First-principles data

Crystal & Space group & Method & Remark & Result \\
\hline
YN(100) on a TbN(100) substrate & - & r2SCAN+rVV10 with HSE06 band edges & 4f levels left out & valence offset (film less substrate) -0.260 eV; conduction offset (film less substrate) 0.0753 eV \\
P63/m Ti3Se4(11-20) on P63mc CdSe(10-10) & - & r2SCAN+rVV10 & - & shortest distance across 2.63 Å; interface dipole -0.250 eV \\
Zn$_{7}$Be$_{5}$P$_{8}$ & P$\bar{4}$m2, No. 115 & r2SCAN & - & bulk modulus 87 GPa \\
R-3m Sb2Te3(0001) on P63/mmc TlInS2(0001) & - & r2SCAN+rVV10 & - & work of separation 0.249 J/m²; shortest distance across 3.48 Å; interface dipole 0.390 eV \\
Ir(111) bonded to ZrO$_{2}$(100) (polar orthorhombic hafnia structure) & - & r2SCAN+rVV10 & - & spacing 1.93 Å \\
P6/mmm TaB2(10-12) on Fm-3m BaTe(100) & - & r2SCAN+rVV10 & this method failed a lab check: work of separation & work of separation 1.34 J/m² \\
Ti4Cu2O & Fd-3m & r2SCAN & the magnetic order is undecided & largest atomic moment 0.38 μB; magnetisation 0.28 T; size of the spin polarisation at Fermi level 23 %; lead of parallel spins over the best other order 3 meV per magnetic atom \\
film of Al(110) on BP(110) & - & r2SCAN+rVV10 & this method failed a lab check: work of separation & work of separation 1.69 J/m² \\
ThO$_{2}$(110) on a La$_{2}$Zr$_{2}$O$_{7}$(110) substrate & - & r2SCAN+rVV10 with HSE06 band edges & - & valence offset (film less substrate) 0.291 eV; conduction offset (film less substrate) 0.775 eV \\
Fm-3m Li2O(111) on 4H SiC(0001)B, fit 3 & - & r2SCAN+rVV10 with HSE06 band edges & - & valence offset (film less substrate) -1.64 eV; conduction offset (film less substrate) 1.88 eV \\
LiI(110) on a CsGeI$_{3}$(11$\bar{2}$0) substrate & - & r2SCAN+rVV10 with HSE06 band edges & - & valence offset (film less substrate) -0.896 eV; conduction offset (film less substrate) 3.00 eV \\
film of cubic CdSe(110) on RbTmS$_{2}$(10$\bar{1}$4) & - & r2SCAN+rVV10 & - & work of separation 0.523 J/m²; shortest distance across 2.58 Å; interface dipole 1.08 eV \\
stack of two TaTe$_{4}$Br monolayers & - & r2SCAN+rVV10 & - & normal stiffness 47.3 GPa/nm; shear stiffness 12.0 GPa/nm; gap between the layers' outermost nuclei 2.15 Å \\
film of MgBr$_{2}$(0001) on GaAs(111)B & - & r2SCAN+rVV10 & - & work of separation 0.199 J/m²; shortest distance across 2.78 Å; interface dipole -0.827 eV \\
BaF$_{2}$(111) on a CaWO$_{4}$(112) substrate, coincidence cell 2 & - & r2SCAN+rVV10 with HSE06 band edges & - & valence offset (film less substrate) -1.46 eV; conduction offset (film less substrate) 1.80 eV \\
monolayer InSe on MoSi2(110) & - & r2SCAN+rVV10 with HSE06 band edges & this method failed a lab check: a barrier's change between two contacts, against spectra & electron barrier 0.232 eV; hole barrier 2.18 eV \\
film of BeTe(100) on ZnAs(010) & - & r2SCAN+rVV10 & - & work of separation 0.617 J/m²; shortest distance across 2.20 Å; interface dipole 0.521 eV \\
t-hafnia & - & DD-r2SCANH with spin-orbit coupling & - & excess of the least direct gap over the band gap by DD-r2SCANH 0.07 eV \\
YSi/Si(110) Schottky junction, with As segregated at the interface & - & r2SCAN & - & interface energy 0.674 J/m² \\
NaCl(100) on a ZnTe(110) substrate, coincidence cell 2 & - & r2SCAN+rVV10 with HSE06 band edges & - & valence offset (film less substrate) -2.62 eV; conduction offset (film less substrate) 2.03 eV \\
NaCl(100) on an InN(10$\bar{1}$0) substrate & - & r2SCAN+rVV10 with HSE06 band edges & - & valence offset (film less substrate) -2.54 eV; conduction offset (film less substrate) 3.46 eV \\
NaF(100) on a MgTa$_{2}$O$_{6}$(100) substrate & - & r2SCAN+rVV10 with HSE06 band edges & - & valence offset (film less substrate) -1.90 eV; conduction offset (film less substrate) 2.50 eV \\
Fm-3m CsF(100) on P-3m1 Ba3MgNb2O9(01-11) & - & r2SCAN+rVV10 with HSE06 band edges & - & valence offset (film less substrate) -1.72 eV; conduction offset (film less substrate) 1.36 eV \\
CaHfO3 & R-3 & DD-RSH-CAM with spin-orbit coupling & - & calculated band gap 8.11 eV \\